Calculated properties

At the DFT-PBE level, Na2FeVO4 in C2/m shows an average nearest-neighbor distance at the 6-coordinate Fe site of 2.121 angstrom.